Computed values

formula; system; theory; remark; shift of the valence band edge on doping (aligned at the host's cores) [eV]; spectral weight kept by the valence band edge [%]; share of the valence band edge on In [%]; shift of the conduction band edge on doping (aligned at the host's cores) [eV]; spectral weight kept by the conduction band edge [%]; share of the conduction band edge on In [%]
MgZnO2 (Pmc21) with In on 6.25% of the Zn sites (1.3×10²¹ cm⁻³); ordered alloy, periodic array of neutral dopants, at the undoped r2SCAN lattice, no spin-orbit coupling; TASK on r²SCAN geometries; not checked against measurements; -0.042; 95; 0.1; -0.339; 94; 13